Within r²SCAN, ScZr₆N₈ (space group Fm-3m, no. 225) is found to have a net magnetization of 0.00 Bohr magnetons per atom.
Within r²SCAN, Ta₈CoSi₃ (space group Cmme, no. 67) is found to have a net magnetization of 0.00 Bohr magnetons per atom.
Within r²SCAN, TaVC (space group Pnma, no. 62) is found to have a net magnetization of 0.00 Bohr magnetons per atom.
Pa2HfSiN2 (space group Pmmn) was studied in r²SCAN, where its net magnetization equals 0.00 Bohr magnetons per atom.
VWB3 (space group Cmcm) was studied in r²SCAN, where its net magnetization equals 0.00 Bohr magnetons per atom.
Ca₄Bi₂O₉ (space group R32, no. 155) was studied in r²SCAN, where its net magnetization equals 0.00 Bohr magnetons per atom.
Ta₄OsC₃ (space group P6₃/mmc, no. 194) was studied in r²SCAN, where its net magnetization equals 0.00 Bohr magnetons per atom.
V₆C₂N (space group P-31m, no. 162) was studied in r2SCAN+rVV10, where its net magnetization equals 0.00 Bohr magnetons per atom.
Within r²SCAN, HfO (space group P-62m) is found to have a net magnetization of 0.00 Bohr magnetons per atom.
Within r²SCAN, Be₂HfF₈ (space group P4/nnc, no. 126) is found to have a net magnetization of 0.00 Bohr magnetons per atom.
MgNb₂N₂ (space group P-3m1, no. 164) was studied in vdW-DF-cx, where its net magnetization equals 0.00 Bohr magnetons per atom.
Within r2SCAN+rVV10, Ba3Cd2Sb2F4 (space group I4/mmm) is found to have a net magnetization of 0.00 Bohr magnetons per atom.